Calculated properties

hexagonal Zr4SiC3 [#194] by r2SCAN => magnetic moment per atom 0.00 μ_B/atom